DFT results

When the gas-phase dissociative electron attachment e⁻ + Ge(NHMe)(NEtMe) → Ge(NHMe)⁻ + NEtMe is calculated with B2GP-PLYP-D3(BJ)//ωB97X-D3(BJ) (remark: not checked against measurements; a ground state's spin is unsure), the thermochemical threshold energy at 0 K is 2.91 eV.

When C trapped at a vacancy of N in ZrN (Fm-3m) is calculated with RPBE on rescaled r²SCAN geometries (remark: not checked against measurements), the log10 of the vacancies per host atom needed to trap half of the C (100 °C) is -74.4, the log10 of the vacancies per host atom needed to trap half of the C (400 °C) is -41.0 and the log10 of the vacancies per host atom needed to trap half of the C (800 °C) is -25.5.

When Au adatom (on S face) on free-standing Janus 2H-MoSSe monolayer is calculated with HSE, the most stable charge with Fermi level in mid gap is 0.00 e, the highest stable charge is 1 e and the lowest stable charge is 0.00 e.

We ran r²SCAN+rVV10 on the reaction O-H* + Ru(EtCp)2 → O-Ru(EtCp)* + EtCpH (Ru(EtCp)2 = bis(ethylcyclopentadienyl)ruthenium) at a full inhibitor layer of (dimethylamino)trimethylsilane (bound by SiMe3(NMe2) + H* → SiC3H9* + C2H7N; 2.0 per nm²) on β-Si3N4(0001) with 6.0 OH and 6.0 NH per nm² (1.50 nm² cell) (remark: not checked against measurements; an unconfirmed saddle; the slab has a lower form) and found that its transition-state energy (relative to the separated reactants) is 2.76 eV, its activation barrier (from the adsorbed state) is 3.40 eV and its shift of the transition-state energy by the inhibitor (inhibited less uninhibited surface, each at its best site) is 1.90 eV.

We ran rev-vdW-DF2 on monoclinic copper(II) fluoride (P2₁/c, #14) (remark: open d shells are described poorly without a U) and found that its shortest Cu-Cu distance is 3.397 Å, its shortest Cu-F distance is 1.913 Å and its shortest F-F distance is 2.707 Å.

When an O vacancy holding two H in amorphous In-Ga-Zn oxide (In:Ga:Zn = 2:1:3) (mean over sites) is calculated with HSE06 (relaxed in HSE06) + transition-state theory with r²SCAN prefactors (remark: a learned potential made the glass; not checked against measurements), the log10 of the lowest-barrier hop's rate per second (charge 0, H moves among the metals, at 100 °C) is 2.0, the log10 of the lowest-barrier hop's rate per second (charge 0, H moves among the metals, at 250 °C) is 5.2 and the log10 of the lowest-barrier hop's rate per second (charge 0, H moves among the metals, at 400 °C) is 6.9.

When the etch step (*Si)SiI3 + I(g) → *Si• + SiI4(g) (I• breaking the last Si-Si back bond) on Si(111), with one H on each top Si atom (1.15 nm² cell) is calculated with r²SCAN+rVV10 (remark: not checked against measurements; its electronic state is in doubt), the desorption energy of the gaseous product is 0.45 eV.

When nitrogen incorporated in place of oxygen in an amorphous In-Zn-O network (In-to-Zn ratio of 1 to 1) (where the removed O had bonds to Zn (1.96 and 2.22 Å) and In (2.09 and 2.14 Å)) is calculated with HSE (remark: a learned potential made the glass; not checked against measurements, and a related check on crystals missed; a single hole may be bound too weakly; one site in one model; includes a lasting rearrangement of the glass), the effective correlation energy U is 0.07 eV.

When Pt on Zn's site in wurtzite ZnO (P63mc) (charge +1, spin 1/2, about Cs symmetry, nucleus: Pt with 5 O at 2.03 to 2.21 Å, part of the defect and with the most spin) is calculated with PBEsol on HSE06 geometries, the net spin on the atom (in its Voronoi cell) is 0.457 electrons.

We ran HSE on the La-Ni-Ga compound La₃Ni₄Ga₂ (C2/m, #12) (structure optimized with r2SCAN, axes chosen so that a > c > b) and found that its product ρλ of resistivity and mean free path (constant mean free path, from the conductivity's mean over directions) is 20.1 ×10⁻¹⁶ Ω m².

When Mg-Ti co-doped h-BN-like GaN (4.17% Mg, 4.17% Ti of cation sites), constrained to be planar (cell and ions relaxed to zero stress, single Ga₄₄Mg₂Ti₂N₄₈ SQS cell) is calculated with r²SCAN+rVV10 (remark: not checked against measurements), the energy relative to the wurtzite phase is 424.0 meV per formula unit.

When oxygen interstitial (O_i) in a-InGaZnO₄ quenched at a rate of 270 K/ps (at a site where it rests at charge 0 as a peroxide ion, with O bonded to In at 2.18 Å, In at 2.21 Å, and O bonded to In at 2.11 Å, Fermi level at the conduction band minimum, against ½O2) is calculated with HSE06 (relaxed in HSE06) (remark: a learned potential made the glass; not checked against measurements, and a related check on crystals missed; one site in one model), the formation energy (charge 0) is 0.91 eV, the formation energy (charge -1) is 0.58 eV and the formation energy (charge -2) is -0.91 eV.